derived from perturbation theory for the dielectric response (r2SCAN) run on lead ferrocyanide [P-3, No. 147] finished: birefringence within the layers = 0.000
r2SCAN, from the optical spectrum run on Nb4B7 [P-6m2, No. 187] finished: plasma energy of the free electrons = 4.63 eV
r2SCAN+D4 run on LiTe2Cl3 [C2/m, No. 12] finished: density = 3.78 g/cm³, energy above competing phases = 81 meV/atom
HSE06 run on Ti2Ir2ZnSn2 [P-4m2, No. 115] finished: calculated band gap = 0.52 eV
r2SCAN run on Hf3Rh4 [R-3, No. 148] finished: formation energy = -0.94 eV per atom
a learned potential, quasi-harmonic to first order, on a structure that the potential relaxed and DFT didn't run on Sc2Nb3Sn3B [P63/mcm, No. 193] finished: mean linear thermal expansion at 300 K by a learned potential = 11.7 10⁻⁶/K, mean Grüneisen parameter at 300 K by a learned potential = 1.99, thermal pressure coefficient at 300 K by a learned potential = 4.10 MPa/K, thermal expansion along a at 300 K by a learned potential = 5.9 10⁻⁶/K, thermal expansion along b at 300 K by a learned potential = 5.9 10⁻⁶/K, thermal expansion along c at 300 K by a learned potential = 23.1 10⁻⁶/K
r2SCAN+rVV10 run on GaAlCl6 [P312, No. 149] finished: volume = 22.6 Å³ per atom
vdW-DF-cx run on K3As [P63/mmc] finished: net magnetic moment = 0.00 μB per atom
r2SCAN run on SrPb2Sb2 [P-3m1] finished: density = 6.72 g/cm³, energy above competing phases = 18 meV/atom, cohesive energy = 3.06 eV/atom
r2SCAN run on RaGa2 [P6/mmm, No. 191] finished: formation energy = -0.46 eV per atom
r2SCAN run on NbNi4Ga4 [P63/mmc] finished: bulk modulus = 163 GPa
Boltzmann equation in PET-MAD, on a structure that the potential relaxed and DFT didn't run on BaSiTe3 [Pnma, No. 62], temperature: 300 finished: share of the lattice thermal conductivity that is tunnelling between modes at 300 K by the Boltzmann equation in a learned potential = 23 %, share of the heat-carrying phonons' scattering that is by four-phonon collisions at 300 K by the Boltzmann equation in a learned potential = 21 %, free path beyond which half of the heat is carried at 300 K by the Boltzmann equation in a learned potential = 5.4 nm